DFT results

We ran r²SCAN+rVV10 on the reaction Si-H + H2O → Si-OH + H2 of one molecule with one Si-H bond in a-SiCN:H (21 at.% H, Si46N32C26H28) (at one 1.48 Å bond picked as typical, with the attacked Si bonded to 1 H, 1 N and 2 C, and the leaving H to 1 Si, at the transition state) (remark: the glass is a bond-switching model) and found that its imaginary frequency ωi of the unstable mode in an otherwise rigid glass is 1166 cm⁻¹, its Si–H distance (attacked atom to leaving atom) is 1.71 angstrom, its distance between the attacked Si and the O of the molecule is 1.84 angstrom, its separation between the incoming molecule's O and the transferred H is 1.33 angstrom and its H(leaving)–H(transferred) distance is 0.97 angstrom.
When the reaction Ti-O + HF → Ti-F + H-O of one molecule with one Ti-O bond in amorphous TiO2 (at one 1.88 Å bond picked for a low transition state, with the attacked Ti bonded to 6 O, and the leaving O to 3 Ti at angles of 94° and 131° to the bond, at the transition state) is calculated with r²SCAN+rVV10 (remark: a learned potential made the glass; the attacked bond doesn't fully break; a higher saddle may lie on the way), the imaginary frequency ωi of the unstable mode in an otherwise rigid glass is 103 cm⁻¹, the Ti–O distance (attacked atom to leaving atom) is 2.03 angstrom, the distance between the attacked Ti and the F of the molecule is 2.18 angstrom, the separation between the incoming molecule's F and the transferred H is 1.10 angstrom and the distance d(O–H) between the leaving and transferred atoms is 1.24 angstrom.
We ran r²SCAN+rVV10 on the reaction Si-OH + H2O → Si-OH + H2O of one molecule with one Si-OH bond in non-crystalline SiO2 with 1 mol of OH per 6 mol of Si (simulation cell Si36O75H6) (at one 1.61 Å bond picked for a low transition state, with the attacked Si bonded to 4 O, and the leaving O to 1 H and 1 Si at an angle of 120° to the bond, at the transition state) (remark: the glass is a bond-switching model) and found that its imaginary frequency ωi of the unstable mode in an otherwise rigid glass is 981 cm⁻¹, its Si–O distance (attacked atom to leaving atom) is 1.91 angstrom, its distance between the attacked Si and the O of the molecule is 1.75 angstrom, its separation between the incoming molecule's O and the transferred H is 1.14 angstrom and its distance d(O–H) between the leaving and transferred atoms is 1.31 angstrom.
When the reaction Si-O + H2 → Si-H + H-O of one molecule with one Si-O bond in methyl-terminated OSG (SiCOH) with Me/Si ≈ 0.67 (Si27C18O45H54 cell) (at one 1.63 Å bond picked for a low product, with the attacked Si bonded to 3 O and 1 C, and the leaving O to 2 Si at an angle of 140° to the bond, at the transition state) is calculated with r²SCAN+rVV10 (remark: the glass is a bond-switching model), the imaginary frequency ωi of the unstable mode in an otherwise rigid glass is 903 cm⁻¹, the Si–O distance (attacked atom to leaving atom) is 1.87 angstrom, the distance of the molecule's attacking hydrogen atom from the attacked silicon atom is 1.71 angstrom, the distance of the transferred hydrogen from the incoming molecule's attacking hydrogen is 1.19 angstrom and the distance d(O–H) between the leaving and transferred atoms is 1.09 angstrom.
When the reaction Si-Si + NH3 → Si-NH2 + H-Si of one molecule with one Si-Si bond in a-Si:H supercell of composition H12Si108 (hydrogen atomic fraction 10%) (at one 2.37 Å bond picked as typical, with the attacked Si bonded to 4 Si, and the leaving Si to 4 Si at angles of 90°, 96° and 116° to the bond, at the transition state) is calculated with r²SCAN+rVV10 (remark: a learned potential made the glass; the highest of 2 saddles), the imaginary frequency ωi of the unstable mode in an otherwise rigid glass is 201 cm⁻¹, the distance of the leaving Si from the Si under attack is 3.07 angstrom, the distance between the attacked Si and the N of the molecule is 1.90 angstrom, the separation between the incoming molecule's N and the transferred H is 1.03 angstrom and the distance d(Si–H) between the leaving and transferred atoms is 2.97 angstrom.
When the reaction Ta-O + HF → Ta-F + H-O of one molecule with one Ta-O bond in amorphous phase of Ta2O5 (activated complex at one 2.01 Å bond selected for a low-lying TS, attacked Ta centre with 5 O ligands, departing O linked to 3 Ta at 100° and 141° to that bond) is calculated with r²SCAN+rVV10 (remark: a learned potential made the glass; the attacked bond doesn't fully break), the imaginary frequency ωi of the unstable mode in an otherwise rigid glass is 332 cm⁻¹, the Ta–O distance (attacked atom to leaving atom) is 2.16 angstrom, the distance between the attacked Ta and the F of the molecule is 2.22 angstrom, the separation between the incoming molecule's F and the transferred H is 1.12 angstrom and the distance d(O–H) between the leaving and transferred atoms is 1.26 angstrom.
We ran r²SCAN+rVV10 on the reaction Si-O + HF → Si-F + H-O of one molecule with one Si-O bond in low-density amorphous SiO2 (transition state for attack on a representative 1.62 Å Si–O bond, attacked Si coordinated by 4 O, leaving O by 2 Si at 129° to that bond) (remark: the glass is a bond-switching model) and found that its imaginary frequency ωi of the unstable mode in an otherwise rigid glass is 464 cm⁻¹, its Si–O distance (attacked atom to leaving atom) is 1.74 angstrom, its distance between the attacked Si and the F of the molecule is 1.91 angstrom, its separation between the incoming molecule's F and the transferred H is 1.25 angstrom and its distance d(O–H) between the leaving and transferred atoms is 1.12 angstrom.
We ran r²SCAN+rVV10 on the reaction Si-O + H2 → Si-H + H-O of one molecule with one Si-O bond in organosilicate glass (SiCOH) with CH3/Si = 1 (Si22C22O33H66 model) (TS, one typical site with d(Si–O) = 1.64 Å and ∠Si–O–Si = 149° before reaction, attacked Si bound to 2 O + 2 C, leaving O to 2 Si) (remark: the glass is a bond-switching model) and found that its imaginary frequency ωi of the unstable mode in an otherwise rigid glass is 1002 cm⁻¹, its Si–O distance (attacked atom to leaving atom) is 2.01 angstrom, its distance of the molecule's attacking hydrogen atom from the attacked silicon atom is 1.72 angstrom, its distance of the transferred hydrogen from the incoming molecule's attacking hydrogen is 0.98 angstrom and its distance d(O–H) between the leaving and transferred atoms is 1.25 angstrom.
We ran r²SCAN+rVV10 on the reaction Si-C + HBr → Si-Br + H-C of one molecule with one Si-C bond in Si28B24N54C8H10 model of amorphous SiBCN with 8 at.% hydrogen (in the activated complex, from one site chosen for its low-lying saddle point, scissile bond 1.93 Å, target Si with a first shell of 3 N and 1 C, leaving C with 2 B and 2 Si at 95°, 112° and 129° to the scissile bond) (remark: the glass is a bond-switching model) and found that its imaginary frequency ωi of the unstable mode in an otherwise rigid glass is 376 cm⁻¹, its Si–C distance (attacked atom to leaving atom) is 1.99 angstrom, its distance between the attacked Si and the Br of the molecule is 3.03 angstrom, its separation between the incoming molecule's Br and the transferred H is 1.64 angstrom and its distance d(C–H) between the leaving and transferred atoms is 1.57 angstrom.
When the reaction Si-N + H2O → Si-OH + H-N of one molecule with one Si-N bond in amorphous SiOCN with 11% H (modelled as Si40O40N18C10H14) (at one 1.68 Å bond picked for a low transition state, with the attacked Si bonded to 3 O and 1 N, and the leaving N to 1 H and 2 Si at angles of 118° and 125° to the bond, at the transition state) is calculated with r²SCAN+rVV10 (remark: the glass is a bond-switching model; the attacked bond doesn't fully break), the imaginary frequency ωi of the unstable mode in an otherwise rigid glass is 983 cm⁻¹, the Si–N distance (attacked atom to leaving atom) is 1.83 angstrom, the distance between the attacked Si and the O of the molecule is 1.82 angstrom, the separation between the incoming molecule's O and the transferred H is 1.11 angstrom and the distance d(N–H) between the leaving and transferred atoms is 1.46 angstrom.
We ran r²SCAN+rVV10 on the reaction Si-O + H2O → Si-OH + H-O of one molecule with one Si-O bond in amorphous phase of Si2N2O (at one 1.67 Å bond picked for a low product, with the attacked Si bonded to 2 O and 2 N, and the leaving O to 2 Si at an angle of 89° to the bond, at the transition state) (remark: a learned potential made the glass; the highest of 2 saddles) and found that its imaginary frequency ωi of the unstable mode in an otherwise rigid glass is 927 cm⁻¹, its Si–O distance (attacked atom to leaving atom) is 1.78 angstrom, its distance between the attacked Si and the O of the molecule is 1.87 angstrom, its separation between the incoming molecule's O and the transferred H is 1.32 angstrom and its distance d(O–H) between the leaving and transferred atoms is 1.10 angstrom.
We ran r²SCAN+rVV10 on the reaction Si-O + HF → Si-F + H-O of one molecule with one Si-O bond in amorphous SiOₓ with x = 1.5 (modelled as Si44O66) (at one 1.65 Å bond picked for a low product, with the attacked Si bonded to 2 O and 2 Si, and the leaving O to 2 Si at an angle of 153° to the bond, at the transition state) (remark: the glass is a bond-switching model) and found that its imaginary frequency ωi of the unstable mode in an otherwise rigid glass is 399 cm⁻¹, its Si–O distance (attacked atom to leaving atom) is 1.85 angstrom, its distance between the attacked Si and the F of the molecule is 2.01 angstrom, its separation between the incoming molecule's F and the transferred H is 1.28 angstrom and its distance d(O–H) between the leaving and transferred atoms is 1.11 angstrom.
We ran r²SCAN+rVV10 on the reaction Si-F + H2 → Si-H + HF of one molecule with one Si-F bond in fluorosilicate glass (SiOF) with 7% F (modelled as Si36F8O68) (at one 1.58 Å bond picked as typical, with the attacked Si bonded to F at 1.58, O at 1.60, O at 1.61 and O at 1.61 Å, and the leaving F to 1 Si, at the transition state) (remark: the glass is a bond-switching model) and found that its imaginary frequency ωi of the unstable mode in an otherwise rigid glass is 739 cm⁻¹, its Si–F distance (attacked atom to leaving atom) is 2.04 angstrom, its distance of the molecule's attacking hydrogen atom from the attacked silicon atom is 1.60 angstrom, its distance of the transferred hydrogen from the incoming molecule's attacking hydrogen is 1.01 angstrom and its distance d(F–H) between the leaving and transferred atoms is 1.15 angstrom.
When the reaction Al-O + CH3OH → Al-OCH3 + H-O of one molecule with one Al-O bond in amorphous phase of Al2O3 (at one 1.81 Å bond picked as typical, with the attacked Al bonded to 4 O, and the leaving O to 4 Al at angles of 105°, 106° and 109° to the bond, at the transition state) is calculated with r²SCAN+rVV10 (remark: a learned potential made the glass; other bonds change too; a higher saddle may lie on the way), the imaginary frequency ωi of the unstable mode in an otherwise rigid glass is 743 cm⁻¹, the Al–O distance (attacked atom to leaving atom) is 2.95 angstrom, the distance between the attacked Al and the O of the molecule is 1.96 angstrom, the separation between the incoming molecule's O and the transferred H is 1.09 angstrom and the distance d(O–H) between the leaving and transferred atoms is 1.34 angstrom.
When the reaction Si-H + H2S → Si-SH + H2 of one molecule with one Si-H bond in hydrogenated amorphous silicon carbonitride (SiCN:H) with 39% H (modelled as Si36N22C28H54) (at one 1.49 Å bond picked as typical, with the attacked Si bonded to H at 1.49, N at 1.73, N at 1.78 and C at 1.95 Å, and the leaving H to 1 Si, at the transition state) is calculated with r²SCAN+rVV10 (remark: the glass is a bond-switching model), the imaginary frequency ωi of the unstable mode in an otherwise rigid glass is 522 cm⁻¹, the Si–H distance (attacked atom to leaving atom) is 1.82 angstrom, the distance between the attacked Si and the S of the molecule is 2.75 angstrom, the separation between the incoming molecule's S and the transferred H is 2.06 angstrom and the H(leaving)–H(transferred) distance is 0.84 angstrom.
We ran r²SCAN+rVV10 on the reaction Si-O + HF → Si-F + H-O of one molecule with one Si-O bond in amorphous Si30B8O72 (borosilicate glass, 4 B : 15 Si) (at one 1.63 Å bond picked for a low product, with the attacked Si bonded to 4 O, and the leaving O to 1 B and 1 Si at an angle of 137° to the bond, at the transition state) (remark: the glass is a bond-switching model) and found that its imaginary frequency ωi of the unstable mode in an otherwise rigid glass is 429 cm⁻¹, its Si–O distance (attacked atom to leaving atom) is 1.80 angstrom, its distance between the attacked Si and the F of the molecule is 2.00 angstrom, its separation between the incoming molecule's F and the transferred H is 1.13 angstrom and its distance d(O–H) between the leaving and transferred atoms is 1.23 angstrom.